zinc diffusion along the Σ5 (310)[001] symmetric tilt grain boundary in fcc rhodium was studied in RPBE (remark: the same calculation in r2SCAN missed its lab check), where its segregation energy from its most stable site in bulk Rh (negative if bound) equals -0.14 eV.
Within r2SCAN, migration of molybdenum in the plane of the coincidence interface between Rh(111) and the Ti-terminated (111) face of TiN (matched at 16:13 surface cells, rotated by 13.9°, TiN strained by -0.4% and -0.4%) (remark: this method missed its lab check; an idealized interface; metastable, as the host can rebuild around the defect) is found to have a segregation energy from its most stable site in bulk Rh (negative if bound) of 0.23 eV.
Within RPBE, interphase-boundary diffusion of Sc along coincidence-matched Rh(111)/O-terminated α-quartz SiO2(0001) (matched at 13:4 surface cells, rotated by 13.9°, SiO2 strained by -1.5% and -1.5%) (remark: the same calculation in r2SCAN missed its lab check; an idealized interface; metastable, as the host can rebuild around the defect) is found to have a segregation energy from its most stable site in bulk Rh (negative if bound) of -2.67 eV.
diffusion of As along the Rh(111)–α-Al2O3(0001) coincidence boundary, Al2O3 being Al-terminated (matched at 3:1 surface cells, rotated by 30°, Al2O3 strained by -2.2% and -2.2%) was studied in r2SCAN (remark: this method missed its lab check; an idealized interface; the cell's two interfaces act on each other across the thin layer), where its segregation energy from its most stable site in bulk Rh (negative if bound) equals -0.55 eV.